{"formula": "NdNiGe3", "sg": "Cmmm, No. 65", "xc": "DFT-r2SCAN", "wavelength of the dip in reflectivity [nm]": 400, "reflectance at the dip [%]": 46}